First-principles data

diamond (carbon), N–Mg complex (N_C–Mg_C), defect charge +1, point group C3v; PBEsol at r²SCAN's lattice; average distance between the defect N atom and 3 neighboring C atoms 1.485 Å